formula & case & functional & remark & result \\
\hline
the aqueous cleavage of the Si-N bond of Si(OH)3-N(CH3)SiH3 (a cluster model of SiCN) by F⁻ & 3 further explicit waters, etchant at 1 mol/L, associative path & PBE0-D3(BJ)/SMD//B3LYP-D4 & this method missed its lab check & Gibbs energy of the reactant complex relative to the separated reactants (25 °C) 11.8 kJ/mol; Gibbs energy of the first transition state relative to the separated reactants (Si-F forms, 25 °C) 53.4 kJ/mol; Gibbs energy of the first intermediate relative to the separated reactants (adduct, 25 °C) 38.0 kJ/mol; Gibbs energy of the second transition state relative to the separated reactants (H transfer, 25 °C) 61.7 kJ/mol; Gibbs energy of the second intermediate relative to the separated reactants (adduct, 25 °C) 52.6 kJ/mol; Gibbs energy of the third transition state relative to the separated reactants (H transfer, 25 °C) 54.8 kJ/mol \\
breaking of the Si-O bond of Si(NH$_2$)(OH)$_2$-OSiH$_3$ by HF together with H$_3$PO$_4$ in water (silicon oxynitride cluster model) & 3 further explicit waters, etchant at 1 mol/L, its parts already together, associative path & PBE0-D3(BJ)/SMD//B3LYP-D4 & this method missed its lab check & Gibbs energy of the reactant complex relative to the separated reactants (25 °C) -13.3 kJ/mol; Gibbs energy of the first transition state relative to the separated reactants (Si-F forms, 25 °C) 12.3 kJ/mol; Gibbs energy of the intermediate relative to the separated reactants (adduct, 25 °C) -30.2 kJ/mol; Gibbs energy of the second transition state relative to the separated reactants (Si-O breaks and 2 H transfers, 25 °C) 16.8 kJ/mol; Gibbs energy of the product complex relative to the separated reactants (25 °C) 1.6 kJ/mol \\
the aqueous cleavage of the Si-N bond of Si(OH)3-NHSiH3 (a cluster model of silicon nitride) by water & 4 further explicit waters, in pure water, associative path & LC-ωPBE-D3(BJ)/SMD//B3LYP-D4 & this method missed its lab check & Gibbs energy of the reactant complex relative to the separated reactants (25 °C) 19.2 kJ/mol; Gibbs energy of the first transition state relative to the separated reactants (Si-O forms, 25 °C) 79.2 kJ/mol; Gibbs energy of the first intermediate relative to the separated reactants (adduct, 25 °C) 75.5 kJ/mol; Gibbs energy of the second intermediate relative to the separated reactants (adduct, 25 °C) 84.2 kJ/mol; Gibbs energy of the third intermediate relative to the separated reactants (adduct, 25 °C) 28.3 kJ/mol; Gibbs energy of the fourth transition state relative to the separated reactants (Si-N breaks, 25 °C) 33.5 kJ/mol \\
the aqueous cleavage of the Al-N bond of AlCl2(H2O)-NHAl(OH)2(H2O) (a cluster model of AlN) by water & 3 further explicit waters, in pure water, hydrolysis & PBE0-D3(BJ)/SMD//B3LYP-D4 & this method missed its lab check; includes the metal's uptake of water; the metal may hold too few waters; forms with a further bridge, which can be much lower, were left out & Gibbs energy of the reactant complex relative to the separated reactants (25 °C) -16.2 kJ/mol; Gibbs energy of the transition state relative to the separated reactants (Al-N breaks and H transfer, 25 °C) 45.2 kJ/mol; Gibbs energy of the product complex relative to the separated reactants (25 °C) -64.7 kJ/mol \\
oxidative attack of H$_2$O$_2$ on the Si–Sn bond of the SiF$_3$–SnH$_3$ cluster model of SiGeSn in water & 3 further explicit waters, etchant at 1 mol/L, multistep oxidation & ωB97M-V/C-PCM//B3LYP-D4 & this method missed its lab check & Gibbs energy of the reactant complex relative to the separated reactants (25 °C) 29.5 kJ/mol; Gibbs energy of the first intermediate relative to the separated reactants (adduct, 25 °C) 41.7 kJ/mol; Gibbs energy of the second transition state relative to the separated reactants (Si-O forms, 25 °C) 68.9 kJ/mol; Gibbs energy of the second intermediate relative to the separated reactants (adduct, 25 °C) 66.8 kJ/mol; Gibbs energy of the third transition state relative to the separated reactants (Sn-O forms, Si-Sn breaks, O-O breaks and H transfer, 25 °C) 72.1 kJ/mol \\
OH⁻ attack on a Si(OSiH$_3$)(OH)$_2$-OSiH$_3$ cluster representing SiO$_2$ with Si–O bond rupture in aqueous medium & 6 further explicit waters, etchant at 1 mol/L, associative path & PBE0-D3(BJ)/SMD//B3LYP-D4 & this method missed its lab check & Gibbs energy of the reactant complex relative to the separated reactants (25 °C) -27.1 kJ/mol; Gibbs energy of the first transition state relative to the separated reactants (Si-O forms and H transfer, 25 °C) 44.4 kJ/mol; Gibbs energy of the intermediate relative to the separated reactants (adduct, 25 °C) 6.5 kJ/mol; Gibbs energy of the second transition state relative to the separated reactants (Si-O breaks, 25 °C) 31.3 kJ/mol; Gibbs energy of the product complex relative to the separated reactants (25 °C) -22.8 kJ/mol \\
aqueous cleavage of the Zr-O bond of ZrF$_3$-OSi(OH)$_3$ (a cluster model of a silicate of Zr) by acid hydrolysis with H$_3$O⁺ & 3 further explicit waters, etchant at 1 mol/L, hydrolysis & LC-ωPBE-D3(BJ)/SMD//B3LYP-D4 & this method missed its lab check; includes the metal's uptake of water; the metal may hold too few waters; forms with a further bridge, which can be much lower, were left out & Gibbs energy of the reactant complex relative to the separated reactants (25 °C) -32.9 kJ/mol; Gibbs energy of the transition state relative to the separated reactants (Zr-O breaks, 25 °C) -18.9 kJ/mol; Gibbs energy of the product complex relative to the separated reactants (25 °C) -44.5 kJ/mol \\
cleavage of the Zr–O bond by HF in water for the Zr(OH)$_3$-OZr(OH)$_3$ cluster model of ZrO$_2$ & 1 further explicit water, etchant at 1 mol/L, a path on which the metal first binds the new group & PBE0-D3(BJ)/SMD//B3LYP-D4 & this method missed its lab check; includes the metal's uptake of water; the metal may hold too few waters; forms with a further bridge, which can be much lower, were left out & Gibbs energy of the reactant complex relative to the separated reactants (25 °C) -15.1 kJ/mol; Gibbs energy of the first transition state relative to the separated reactants (Zr-F forms and H transfer, 25 °C) -5.4 kJ/mol; Gibbs energy of the first intermediate relative to the separated reactants (with the bond whole and a new group other than water on the metal, 25 °C) -63.3 kJ/mol; Gibbs energy of the second transition state relative to the separated reactants (H transfer, 25 °C) -17.3 kJ/mol; Gibbs energy of the second intermediate relative to the separated reactants (with the bond whole and a new group other than water on the metal, 25 °C) -56.4 kJ/mol; Gibbs energy of the product complex relative to the separated reactants (25 °C) -27.9 kJ/mol \\
H$_2$PO$_4$⁻ pathway for Si–O cleavage of the SiO_xN_y model cluster Si(NH$_2$)$_3$-OSiH$_3$ in water & 3 further explicit waters, etchant at 1 mol/L, associative path & ωB97M-V/SMD//B3LYP-D4 & this method missed its lab check & Gibbs energy of the reactant complex relative to the separated reactants (25 °C) 13.7 kJ/mol; Gibbs energy of the first transition state relative to the separated reactants (Si-O forms and H transfer, 25 °C) 39.2 kJ/mol; Gibbs energy of the first intermediate relative to the separated reactants (adduct, 25 °C) -13.8 kJ/mol; Gibbs energy of the second transition state relative to the separated reactants (H transfer, 25 °C) 1.4 kJ/mol; Gibbs energy of the second intermediate relative to the separated reactants (adduct, 25 °C) -26.0 kJ/mol; Gibbs energy of the third intermediate relative to the separated reactants (adduct, 25 °C) 9.8 kJ/mol \\
aqueous-phase reaction GeH(SiH$_3$)$_2$-OH + OH⁻ breaking the Ge-O bond (cluster model of SiGe) & 3 further explicit waters, etchant at 1 mol/L, associative path & PBE0-D3(BJ)/SMD//B3LYP-D4 & this method missed its lab check & Gibbs energy of the reactant complex relative to the separated reactants (25 °C) 8.2 kJ/mol; Gibbs energy of the first transition state relative to the separated reactants (Ge-O forms and H transfer, 25 °C) 35.6 kJ/mol; Gibbs energy of the intermediate relative to the separated reactants (adduct, 25 °C) 35.4 kJ/mol; Gibbs energy of the second transition state relative to the separated reactants (Ge-O breaks and H transfer, 25 °C) 40.9 kJ/mol; Gibbs energy of the product complex relative to the separated reactants (25 °C) 7.7 kJ/mol \\
neutral W–O bond hydrolysis in WO$_2$(OH)–OWO$_2$OH (WO$_3$ cluster model) in water & no further explicit waters, etchant at 1 mol/L, hydrolysis & r²SCAN-D4/SMD//B3LYP-D4 & this method missed its lab check; includes the metal's uptake of water; the metal may hold too few waters; forms with a further bridge, which can be much lower, were left out & Gibbs energy of the reactant complex relative to the separated reactants (25 °C) -4.3 kJ/mol; Gibbs energy of the transition state relative to the separated reactants (W-O breaks, 25 °C) 19.6 kJ/mol; Gibbs energy of the product complex relative to the separated reactants (25 °C) 15.7 kJ/mol \\
the aqueous oxidation of the Si-Si bond of SiH3-SiH3 (a cluster model of silicon) by H2O2 with HCl & 3 further explicit waters, etchant at 1 mol/L, its parts already together, multistep oxidation & r²SCAN-D4/SMD//B3LYP-D4 & this method missed its lab check & Gibbs energy of the reactant complex relative to the separated reactants (25 °C) 33.8 kJ/mol; Gibbs energy of the intermediate relative to the separated reactants (adduct, 25 °C) 127.7 kJ/mol; Gibbs energy of the product complex relative to the separated reactants (25 °C) -465.8 kJ/mol \\
the aqueous oxidation of the Ge-H bond of Ge(GeH3)(OH)2-H (a cluster model of germanium) by H2O2 & 3 further explicit waters, etchant at 1 mol/L, multistep oxidation & ωB97M-V/C-PCM//B3LYP-D4 & this method missed its lab check & Gibbs energy of the reactant complex relative to the separated reactants (25 °C) 14.8 kJ/mol; Gibbs energy of the intermediate relative to the separated reactants (adduct, 25 °C) 86.9 kJ/mol; Gibbs energy of the second transition state relative to the separated reactants (H-O forms, Ge-H breaks and O-O breaks, 25 °C) 142.1 kJ/mol; Gibbs energy of the product complex relative to the separated reactants (25 °C) -364.9 kJ/mol \\
Ge(SiH$_3$)$_3$-H cluster modelling SiGe, with its Ge-H bond oxidized by H$_2$O$_2$ + F⁻ in aqueous solution & 3 further explicit waters, etchant at 1 mol/L, its parts already together, one-step oxidation & LC-ωPBE-D3(BJ)/SMD//B3LYP-D4 & this method missed its lab check & Gibbs energy of the reactant complex relative to the separated reactants (25 °C) 18.6 kJ/mol; Gibbs energy of the transition state relative to the separated reactants (Ge-O forms, H-O forms, Ge-H breaks, O-O breaks and H transfer, 25 °C) 181.2 kJ/mol; Gibbs energy of the product complex relative to the separated reactants (25 °C) -324.6 kJ/mol \\
wet chemical oxidation of the Si-Si bond of Si(SiH$_3$)F$_2$-SiH$_3$ (Si cluster model) with aqueous H$_2$O$_2$ & 4 further explicit waters, etchant at 1 mol/L, multistep oxidation & r²SCAN-D4/SMD//B3LYP-D4 & this method missed its lab check & Gibbs energy of the reactant complex relative to the separated reactants (25 °C) 24.3 kJ/mol; Gibbs energy of the first transition state relative to the separated reactants (Si-O forms and H transfer, 25 °C) 23.2 kJ/mol; Gibbs energy of the intermediate relative to the separated reactants (adduct, 25 °C) 22.4 kJ/mol; Gibbs energy of the second transition state relative to the separated reactants (Si-O forms, Si-Si breaks, O-O breaks and H transfer, 25 °C) 14.3 kJ/mol; Gibbs energy of the product complex relative to the separated reactants (25 °C) -515.2 kJ/mol \\
the aqueous cleavage of the Si-O bond of Si(OH)3-OSiH3 (a cluster model of SiO2) by H3PO4 & no further explicit waters, etchant at 1 mol/L, associative path & PBE0-D3(BJ)/SMD//B3LYP-D4 & this method missed its lab check & Gibbs energy of the reactant complex relative to the separated reactants (25 °C) 9.2 kJ/mol; Gibbs energy of the first transition state relative to the separated reactants (Si-O forms and H transfer, 25 °C) 74.7 kJ/mol; Gibbs energy of the intermediate relative to the separated reactants (adduct, 25 °C) 60.5 kJ/mol; Gibbs energy of the product complex relative to the separated reactants (25 °C) 19.3 kJ/mol \\
aqueous oxidation of the Si-H bond of Si-H on the dimer of a nine-atom cage cut from Si(100) and capped with H (a cluster model of silicon) by H2O2 with HCl & 3 further explicit waters, etchant at 1 mol/L, its parts already together, one-step oxidation & PBE0-D3(BJ)/SMD//B3LYP-D4 & this method missed its lab check & Gibbs energy of the reactant complex relative to the separated reactants (25 °C) 27.0 kJ/mol; Gibbs energy of the transition state relative to the separated reactants (Si-O forms, H-O forms, Si-H breaks, O-O breaks and H transfer, 25 °C) 111.6 kJ/mol; Gibbs energy of the product complex relative to the separated reactants (25 °C) -392.5 kJ/mol \\
the aqueous oxidation of the Ge-Se bond of GeH2(OH)-SeGeH3 (a cluster model of GeSe) by H2O2 & 3 further explicit waters, etchant at 1 mol/L, multistep oxidation & ωB97M-V/C-PCM//B3LYP-D4 & this method missed its lab check & Gibbs energy of the reactant complex relative to the separated reactants (25 °C) 27.2 kJ/mol; Gibbs energy of the first intermediate relative to the separated reactants (with the bond whole after the oxidant has split, 25 °C) -53.6 kJ/mol; Gibbs energy of the second transition state relative to the separated reactants (2 H transfers, 25 °C) -36.7 kJ/mol; Gibbs energy of the second intermediate relative to the separated reactants (with the bond whole after the oxidant has split, 25 °C) -68.4 kJ/mol; Gibbs energy of the third transition state relative to the separated reactants (Ge-O forms, Ge-Se breaks and H transfer, 25 °C) -61.4 kJ/mol; Gibbs energy of the product complex relative to the separated reactants (25 °C) -166.6 kJ/mol \\
the aqueous cleavage of the Hf-O bond of Hf(OH)3-OHf(OH)3 (a cluster model of HfO2) by H2PO4⁻ & 3 further explicit waters, etchant at 1 mol/L, a path on which the metal first binds the new group & ωB97M-V/SMD//B3LYP-D4 & this method missed its lab check; includes the metal's uptake of water; the metal may hold too few waters; forms with a further bridge, which can be much lower, were left out & Gibbs energy of the reactant complex relative to the separated reactants (25 °C) -96.5 kJ/mol; Gibbs energy of the first transition state relative to the separated reactants (Hf-O forms, 25 °C) -87.3 kJ/mol; Gibbs energy of the intermediate relative to the separated reactants (with the bond whole and a new group other than water on the metal, 25 °C) -145.6 kJ/mol; Gibbs energy of the second transition state relative to the separated reactants (Hf-O breaks and H transfer, 25 °C) -101.9 kJ/mol; Gibbs energy of the product complex relative to the separated reactants (25 °C) -116.5 kJ/mol \\
aqueous-phase Zn–O bond scission by HCl in the Zn(OH)(H$_2$O)$_2$–OZn(OH)(H$_2$O)$_2$ cluster model of In-, Ga-, Zn- or Sn-based oxides (IGZO, ITO, etc.) & 3 further explicit waters, etchant at 1 mol/L, its parts already together, a path on which the metal first binds the new group & LC-ωPBE-D3(BJ)/SMD//B3LYP-D4 & this method missed its lab check; includes the metal's uptake of water; the metal may hold too few waters; forms with a further bridge, which can be much lower, were left out & Gibbs energy of the reactant complex relative to the separated reactants (25 °C) -56.2 kJ/mol; Gibbs energy of the second transition state relative to the separated reactants (Zn-O breaks, 25 °C) -42.7 kJ/mol \\
the aqueous cleavage of the Si-C bond of Si(OH)2-CH2 in the ring Si(OH)2CH2(SiH2CH2)2 (a cluster model of SiC or SiCO) by HF2⁻ & 3 further explicit waters, etchant at 1 mol/L, associative path & r²SCAN-D4/SMD//B3LYP-D4 & this method missed its lab check & Gibbs energy of the reactant complex relative to the separated reactants (25 °C) 8.1 kJ/mol; Gibbs energy of the first transition state relative to the separated reactants (Si-F forms, 25 °C) 72.9 kJ/mol; Gibbs energy of the intermediate relative to the separated reactants (adduct, 25 °C) 52.8 kJ/mol; Gibbs energy of the second transition state relative to the separated reactants (Si-C breaks and 3 H transfers, 25 °C) 140.5 kJ/mol; Gibbs energy of the product complex relative to the separated reactants (25 °C) -86.1 kJ/mol \\
aqueous Si–C bond cleavage in the low-k SiCOH model cluster Si(OH)F$_2$–CH$_3$ by H2O with the assistance of ethylenediamine & 3 further explicit waters, etchant at 1 mol/L, associative path & ωB97M-V/SMD//B3LYP-D4 & this method missed its lab check & Gibbs energy of the reactant complex relative to the separated reactants (25 °C) -1.4 kJ/mol; Gibbs energy of the first transition state relative to the separated reactants (Si-O forms and 2 H transfers, 25 °C) 36.1 kJ/mol; Gibbs energy of the intermediate relative to the separated reactants (adduct, 25 °C) -3.5 kJ/mol; Gibbs energy of the second transition state relative to the separated reactants (Si-C breaks and H transfer, 25 °C) 139.9 kJ/mol; Gibbs energy of the product complex relative to the separated reactants (25 °C) -84.9 kJ/mol \\
hydrolytic Si–N scission mediated by aqueous H$_2$SO$_4$ in a Si(NH$_2$)$_2$F-NHSiH$_3$ cluster representing silicon nitride & 3 further explicit waters, etchant at 1 mol/L, its parts already together, associative path & ωB97M-V/SMD//B3LYP-D4 & this method missed its lab check & Gibbs energy of the reactant complex relative to the separated reactants (25 °C) -6.6 kJ/mol; Gibbs energy of the first transition state relative to the separated reactants (Si-O forms, 25 °C) 3.1 kJ/mol \\
cleavage of the Ge–O bond by H$_3$PO$_4$ in water for the GeH(SiH$_3$)$_2$-OH cluster model of SiGe & 3 further explicit waters, etchant at 1 mol/L, associative path & PBE0-D3(BJ)/SMD//B3LYP-D4 & this method missed its lab check & Gibbs energy of the reactant complex relative to the separated reactants (25 °C) 10.7 kJ/mol; Gibbs energy of the first transition state relative to the separated reactants (Ge-O forms and H transfer, 25 °C) 41.9 kJ/mol; Gibbs energy of the intermediate relative to the separated reactants (adduct, 25 °C) 13.4 kJ/mol; Gibbs energy of the product complex relative to the separated reactants (25 °C) -6.1 kJ/mol \\